Within r²SCAN+rVV10, Ba-doped polar orthorhombic HfO$_{2}$ (Pca2₁) with Ba on 6.25% of cation sites and charge-compensating vacancies on 3.12% of O sites ((111) growth plane, +2% biaxial strain, disorder represented by a single quasi-random Hf$_{30}$Ba$_{2}$O$_{62}$ supercell) is found to have a mean Born effective charge of Ba of 2.82 e, a mean Born effective charge of Hf of 5.16 e and a mean Born effective charge of O of -2.59 e.